Calculated properties

Q: What does PBEsol give for AlGaTe$_{3}$ (Pmm2) ((2,2) superlattice)?
A: The harmonic mean of the directional hole effective masses is 0.328 m0 and the median optical transition energy is 4.227 eV.

Task: estimate the PBEsol result for SrY$_{2}$S$_{4}$ (P2/m).
Answer: harmonic mean of the directional hole effective masses 0.697 m0

Q: What does MVS give for SbTeSe (C2/m) (remark: doubtful)?
A: The harmonic mean of the directional hole effective masses is 0.233 m0.

Task: estimate the HSE06+D3 result for PNCl$_{2}$ (phosphonitrilic chloride) (Cmc2$_{1}$) (remark: doubtful).
Answer: harmonic mean of the directional hole effective masses 3.401 m0

Q: What does r2SCAN+D3(BJ) give for NaCaSb (F-43m)?
A: The harmonic mean of the directional hole effective masses is 1.811 m0.

Q: What does GLLB-SC give for TiSnS$_{4}$ (P222$_{1}$) ((2,2) superlattice) (remark: doubtful)?
A: The harmonic mean of the directional hole effective masses is 2.566 m0.

Q: What does PBEsol give for KRbBr2F2 (Cmme) (2 + 2 superlattice) (remark: doubtful)?
A: The harmonic mean of the directional hole effective masses is 2.106 m0.

Task: estimate the revTPSS result for KYbSe$_{2}$ (potassium ytterbium diselenide) (P6$_{3}$/mmc).
Answer: harmonic mean of the directional hole effective masses 0.483 m0

Task: estimate the PBEsol result for SnGeSi$_{6}$ (P222$_{1}$) ((2,2) superlattice).
Answer: harmonic mean of the directional hole effective masses 0.193 m0

Q: What does r2SCAN give for HfTiFe3As2 (R3m) (2 + 2 superlattice)?
A: The harmonic mean of the directional hole effective masses is 0.498 m0.

Task: estimate the LDA result for KRbCu$_{2}$C$_{4}$ (P4/mmm) ((1,1) superlattice).
Answer: harmonic mean of the directional hole effective masses 1.091 m0

Task: estimate the r2SCAN result for Pd₂TeSeS₂ (P2₁) (2 + 2 superlattice).
Answer: harmonic mean of the directional hole effective masses 1.051 m0

Task: estimate the PBEsol result for BaSrIn$_{2}$Sn$_{2}$H$_{2}$ (Pm) ((1,1) superlattice).
Answer: harmonic mean of the directional hole effective masses 0.091 m0

Q: What does vdW-DF2 give for MgYCuAs$_{2}$ (P3m1)?
A: The harmonic mean of the directional hole effective masses is 0.221 m0.

Task: estimate the r2SCAN result for ZnCdC$_{2}$N$_{4}$ (R$\bar{3}$m) ((1,1) superlattice) (remark: doubtful).
Answer: harmonic mean of the directional hole effective masses 0.708 m0

Q: What does PBEsol give for Al$_{2}$NbVO$_{8}$ (F$\bar{4}$3m) ((1,1) superlattice)?
A: The harmonic mean of the directional hole effective masses is 1.552 m0.

Q: What does LDA give for B2AsP (P-4m2) (1 + 1 superlattice)?
A: The harmonic mean of the directional hole effective masses is 0.254 m0 and the median optical transition energy is 5.785 eV.

Q: What does PBEsol give for AuAlS$_{2}$ (P3m1)?
A: The harmonic mean of the directional hole effective masses is 0.510 m0 and the highest Γ-point phonon frequency of the simulation cell is 454.6 cm⁻¹.

Task: estimate the PBEsol result for K2TaNbO6 (R3m) (2 + 2 superlattice) (remark: doubtful).
Answer: harmonic mean of the directional hole effective masses 1.460 m0

Task: estimate the AM05 result for LiNaTa$_{2}$Se$_{6}$ (Amm2).
Answer: harmonic mean of the directional hole effective masses 0.821 m0

Q: What does HSE03 give for Ga2AsP (Pca21) (2 + 2 superlattice)?
A: The harmonic mean of the directional hole effective masses is 0.219 m0.

Task: estimate the GLLB-SC result for Ca2MgBeSb2H2 (P3m1) (1 + 1 superlattice).
Answer: harmonic mean of the directional hole effective masses 0.361 m0

Q: What does PBEsol give for Ge$_{4}$N$_{4}$SO (Cm)?
A: The harmonic mean of the directional hole effective masses is 2.126 m0.

Q: What does r2SCAN give for CsZnAs (P6$_{3}$/mmc)?
A: The harmonic mean of the directional hole effective masses is 0.135 m0, the isotropic shear modulus μ (Hill approximation) is 23.26 GPa, the modulus of elasticity (Hill average) is 56.80 GPa, the elastic stiffness constant C$_{11}$ is 87.76 GPa, the elastic stiffness constant C$_{12}$ is 24.94 GPa and the elastic stiffness constant C$_{13}$ is 8.77 GPa.

Q: What does HISS give for delafossite AgAlO2 (R-3m) (remark: doubtful)?
A: The harmonic mean of the directional hole effective masses is 1.054 m0.

Task: estimate the HSE06 result for LaBrClI (Pm) ((3,3) superlattice).
Answer: harmonic mean of the directional hole effective masses 1.344 m0

Task: estimate the LDA result for KAuAl2O4 (P-6m2) (1 + 1 superlattice) (remark: doubtful).
Answer: harmonic mean of the directional hole effective masses 3.402 m0

Q: What does MGGAC give for Sc$_{3}$InS$_{6}$ (R3)?
A: The harmonic mean of the directional hole effective masses is 0.586 m0.

Q: What does r2SCAN give for K$_{2}$AlInSb$_{2}$ (P2$_{1}$/m) ((4,4) superlattice)?
A: The harmonic mean of the directional hole effective masses is 0.487 m0.

Q: What does HSE06 give for chalcopyrite-type CuPN$_{2}$?
A: The harmonic mean of the directional hole effective masses is 1.614 m0.

Q: What does r2SCAN give for BeHgSiGeAs4 (P2) (2 + 2 superlattice)?
A: The harmonic mean of the directional hole effective masses is 0.149 m0.

Task: estimate the HSEsol result for SrCaAg2As2 (P-3m1).
Answer: harmonic mean of the directional hole effective masses 0.066 m0